Computed values

Calculations on a surface Ti atom (bonded to 5 N, and to O of the adsorbate; 0.1 Å below the adsorbate-free surface's top heavy atom; one of 2 alike) beside intact adsorbed RuCpEt(CO)2 on clean TiN(100) (adsorption density 0.86 nm⁻²) with PBEsol ΔSCF on r2SCAN+rVV10 geometries (remark: its lab check passed, but had no case like this) yield a core-level Ti 2p3/2 binding-energy shift (relative to the substrate's own line) of 0.19 eV.
Calculations on a surface Ti atom (bonded to 6 O; 1.5 Å below the adsorbate-free surface's top heavy atom) beside intact adsorbed Hf(NMe2)4 on anatase TiO<sub>2</sub>(001) hydroxylated to 4.7 terminal OH groups/nm² (adsorption density 0.78 nm⁻²) with r2SCAN ΔSCF on r2SCAN+rVV10 geometries (remark: its lab check passed, but had no case like this; the real surface's full reconstruction is left out; at best metastable, as a reacted form is lower; less sure, as electrons probably drifted into a level that the hole pulls down; less sure for a transition metal in a compound) yield a core-level Ti 2p3/2 binding-energy shift (relative to the substrate's own line) of -0.30 eV and a final-state (screening) part of the Ti 2p3/2 shift (relative to the substrate's own line) of -0.10 eV.
With r2SCAN ΔSCF on r2SCAN+rVV10 geometries, we obtain for a surface Ti atom (bonded to 8 Si, and to F of the adsorbate; 0.1 Å above the adsorbate-free surface's top heavy atom) beside reacted CF2 (split into CF (on Si and Ti) and F (on Ti)) on clean (001)-oriented C54 TiSi<sub>2</sub> surface (adsorption density 0.64 nm⁻²) (remark: its lab check passed, but had no case like this; the thin slab distorts; the surface is metastable, as it has a lower form; other products may be lower) a core-level Ti 2p3/2 binding-energy shift (relative to the substrate's own line) of 1.22 eV, an initial-state part of the Ti 2p3/2 shift (relative to the substrate's own line) of 1.45 eV and a final-state (screening) part of the Ti 2p3/2 shift (relative to the substrate's own line) of -0.23 eV.